Mg4ZnSTe3Se [P1]; SevenNet-l3i5 (machine-learned potential); bulk modulus 38 GPa
LaBrI2 [P21/m], neutral I-site vacancy (site 2 of 2), calculated in a cell of 32 atoms; r²SCAN; computed widest gap near the Fermi level 2.428 eV; computed gap between filled and empty levels 0.235 eV
Mn2Ni3Si [P63/mmc], Ge substitutional on Si, substituted fraction x = 1/6; HSE06; substitution energy 0.56 eV
Ta3Ru [Pm-3n]; PBEsol; density of states within about 0.4 eV of the Fermi level 0.622 states/eV per atom
LuTaN2O [Pmc21], neutral N-site vacancy (site 2 of 3), calculated in a cell of 40 atoms; r²SCAN; mean outward shift of the defect site's first shell of neighbours 0.024 Å; largest shift of a host atom 0.125 Å
CrMoAs2 [Pmc21]; r2SCAN+rVV10; energy of formation -0.16 eV/atom
Ba2La2Co4O11 [Pmmm], neutral O-site vacancy (site 4 of 6), 38-atom supercell, elemental reference states; PBEsol; defect formation energy 2.62 eV
SnPtO4 [Cmmm]; HISS+SOC; computed band gap 2.72 eV